First-principles data

* boron subphosphide (No. 166), element: P: r²SCAN, initial state alone site-averaged P 2p3/2 BE (initial-state approximation) 127.43 eV, largest initial-state P 2p3/2 core-level shift between any two sites 0.00 eV